When a surface Al atom (bonded to 6 Al, and to F of the adsorbate; 0.4 Å above the adsorbate-free surface's top heavy atom; one of 2 alike) beside the adsorbed product of the step MoF6 → MoF5* + F* on clean Al(111) (at a coverage of 0.91/nm²) is calculated with PBEsol ΔSCF on r²SCAN+rVV10 geometries (remark: its lab check passed, but had no case like this; the product may have lower forms), the core-level Al 2p3/2 binding energy (from the Fermi level, calibrated to one measured line) is 73.27 eV and the core-level Al 2p3/2 binding-energy shift (relative to the substrate's own line) is 0.63 eV.
When a surface Al atom (bonded to 3 N, and to F of the adsorbate; level with the adsorbate-free surface's top heavy atom; Al-N 1.81 to 1.90 Å, Al-adsorbate F 1.82 Å; one of 2 alike) beside intact adsorbed WF6 on bare AlN(10-10) surface (at a coverage of 1.08/nm²) is calculated with PBEsol ΔSCF on r²SCAN+rVV10 geometries (remark: its lab check passed, but had no case like this; partly dissociated, with a bond stretched by over 18%; its calibration, in a metal, may not carry over; at best metastable, as a reacted form is lower), the core-level Al 2p3/2 binding energy (from the vacuum level of the adsorbate-free surface, calibrated to one measured line) is 78.31 eV.